DFT results

Formula  Symmetry  Functional  Remark  Heat of formation [eV per atom]
Sb2O2Se  I4/mmm, #139  optB88-vdW  -  -0.98
InAu3  I4/mmm, #139  r2SCAN  -  -0.13
NiTa  P4/mmm, #123  RPA@r2SCAN  -  -0.12
Hf2MoS6  R-3, #148  HSE06  doubtful: it includes the strain energy of another functional's geometry  -1.29
Pt2Ir2Sr4CN3  Fmmm, #69  PBEsol  -  -0.59
CdSn5S6  C2/m, #12  HSE06  -  -0.39
Ru2TiCN2  P-3m1, #164  PET-OMAD-S (machine-learned potential)  -  -0.21
Ti2S4Br3Cl  P1  SCAN  doubtful: it includes the strain energy of another functional's geometry  -1.23
In2TeSSe  Cc  r2SCAN  -  -0.61
ZnRu4La2Ge3  P-4m2, #115  PBEsol  -  -0.48
WNbTiN3  P-6, #174  HSE06  doubtful: it includes the strain energy of another functional's geometry  -1.17
AuGaSn  F-43m  r2SCAN  -  -0.11
Hf3VO8  Immm  LDA  doubtful: it includes the strain energy of another functional's geometry  -3.61
Li2Sc2Sr3O5Se2  I4/mmm, #139  r2SCAN  -  -2.91
Sc4Zr  I4/m  HSE06  -  0.05
Al5Ir4Mo  P4/mmm, #123  OFR2  -  -0.77